Computed values

Q: What does DFT-PBEsol give for CaAuAgIn [F-43m] (remark: without LO-TO splitting)?
A: The top zone-centre optical mode is 205 cm⁻¹.

Q: What does EAM (force field) give for Ni6Cu5Al [#71] (remark: without LO-TO splitting)?
A: The top zone-centre optical mode is 324 cm⁻¹.

Task: estimate the DFT-PBEsol result for RbFeO6I [#149] (remark: without LO-TO splitting).
Answer: top zone-centre optical mode 684 cm⁻¹

Task: estimate the PET-OMat-S (machine-learned potential) result for InGa2AsSb2 [#8] (remark: without LO-TO splitting).
Answer: top zone-centre optical mode 229 cm⁻¹